BaCaV2O7 (Pnma), Ca diffusion via vacancies, ion charge: 2, path: the easiest by r2SCAN on a learned potential's paths -> migration barrier 1.36 eV
(111) Heusler Ni2NbSn surface, top layer Ni, then Nb by r²SCAN -> vacuum work function 4.89 eV
AuInS (P21/c), In on Au's site by HSE -> (2+/+) thermodynamic transition level above the valence band edge 0.94 eV, (2+/+) thermodynamic transition level below the conduction band edge 0.45 eV, (+/0) thermodynamic transition level above the valence band edge 0.99 eV, (+/0) thermodynamic transition level below the conduction band edge 0.39 eV
IGZO (InGaZnO4) (P2/m), N_O-V_Ga pair, an ordered alloy by r²SCAN (remark: the host may rearrange around N_O–v_Ga(0)) -> (0/3-) thermodynamic transition level above the valence band edge 1.82 eV
PtSeS (R-3m) by r2SCAN+rVV10 -> distance to the convex hull 18 meV/atom, energy of cohesion 4.39 eV/atom, density 8.32 g/cm3, energy of formation including the spin-orbit interaction -0.423 eV/atom
(11-20) SrGe7P12 surface (R-3), top layer a half layer of SrGe, then P by r²SCAN -> surface energy 0.74 J/m²
ordered Hf0.5Zr0.5O2 (Pc), Al_Hf-Mg_Hf pair, an ordered alloy by HSE (remark: the host may rearrange around Al_Hf–Mg_Hf(0); the host may rearrange around Mg_Hf(0)) -> binding energy Eb (Al_Hf⁰ + Mg_Hf⁰ -> (Al_Hf-Mg_Hf)⁰, > 0 is attractive) 1.49 eV
Cu6Hg3As4S12 (R3), Co_As center, site 9b at 0.17 0.12 0.99, in the growth that favours it most by r2SCAN with HSE06 band edges -> formation energy with the Fermi level at midgap 1.38 eV
SrNi(CO3)2 (R-3) by r2SCAN+U -> formation enthalpy -2.00 eV/atom
BaNb8O14 (Pbam), (110) surface, ending in Ba2O2 over Nb and, on the other side, ending in Nb over 2 O by r²SCAN -> mean specific surface energy 1.33 J/m², half the trace of the mean surface stress tensor (tensile positive) -0.6 N/m
(0001) LuCo3B2 surface (P6/mmm), top layer LuB2, then 3 Co by r²SCAN -> vacuum work function 3.35 eV
(010) Mg3Nb2O8 surface (Cmce), top layer a half layer of MgO2, then 2 O by r²SCAN -> E − E_VBM of occupied surface states 0.74 eV, isotropic part of the surface stress tensor (positive for tension) -1.5 N/m
(100) Fe11Si5 surface (Pm-3m), top layer 4 Fe, then FeSi3 by r²SCAN -> vacuum work function 4.35 eV
scandium trifluoride (ScF3) (Pm-3m), Zn_Sc center by HSE -> (0/-) thermodynamic transition level above the valence band edge 1.31 eV, (0/-) thermodynamic transition level below the conduction band edge 7.49 eV
(0001) La9Al3O2 surface (P-3m1), top layer La3Al, then O by r²SCAN -> vacuum work function 2.98 eV
lead tellurite (PbTeO3) (P4_1), Tl_Pb center, in the growth that favours it most by r2SCAN with HSE06 band edges -> formation energy with the Fermi level at midgap 0.44 eV
Er3CuSnS7 (P6_3), N_S center, site 2b at 1/3 2/3 0.82 by r2SCAN with HSE06 band edges (remark: further charges may be stable; 4f levels left out) -> (0/-) thermodynamic transition level above the valence band edge 0.82 eV, (0/-) thermodynamic transition level below the conduction band edge 1.66 eV
Hg3Se2Cl2 (I2_13), N_Se center by r2SCAN+rVV10 with HSE06 band edges -> luminescence band width at 300 K for capture of a hole by the defect with charge -1 0.51 eV
Ag2HgSiSe3S (Cm), (110) surface, ending in half a plane of Hg over Se by r2SCAN+rVV10 -> mean specific surface energy 0.41 J/m², half the trace of the mean surface stress tensor (tensile positive) 0.0 N/m
Tm4O4(BO3)Cl (P21/c), N on O's site, site 4e at 0.27 0.11 0.96 by r2SCAN with HSE06 band edges (remark: 4f levels left out) -> (0/-) thermodynamic transition level above the valence band edge 2.43 eV, (0/-) thermodynamic transition level below the conduction band edge 4.11 eV
(100) U4Tc7Si6 surface (Im-3m), top layer Si, then Tc5Si4 by r²SCAN -> vacuum work function 4.79 eV
(100) β-copper gallium oxide surface, top layer O, then Ga, O and Cu by r²SCAN -> outward relaxation of surface O atoms relative to the slab center 0.16 angstrom
SrWO4 (P4/nbm), Cl on O's site by r2SCAN with HSE06 band edges (remark: further charges may be stable) -> luminescence band width at 300 K for capture of a hole by the defect with charge 0 0.59 eV
SrLaInO4 (Pca2_1), In_La center by r2SCAN with HSE06 band edges -> luminescence band width at 300 K for capture of a hole by the defect with charge -2 0.65 eV